DFT results

HSE06 hybrid DFT gives Al on Zr's site in a stack of monoclinic ZrO2(010) between TiN(001) electrodes with 5.5 more O per nm² (3.4 Å from the electrode's outer plane at interface 1, in the monoclinic ZrO2, at a site bonded to 7 O, 9.2×10¹³ per cm²) (remark: one site in one model; the defect moves or rebonds away from this site) a Bader electrons gained by the electrode from the defect of -0.37 and a Bader effective charge of the Al atom (negative = electrons gained) of 2.58 e.
DFT (PBEsol) predicts that interstitial H in a stack of orthorhombic Hf0.5Zr0.5O2 between W(001) electrodes (1.4 Å from the electrode's outer plane at interface 1, 7.5×10¹³ per cm²) (remark: one site in one model) has a Bader electrons gained by the electrode from the defect of -0.35 and a Bader effective charge of the H atom (negative = electrons gained) of -0.55 e.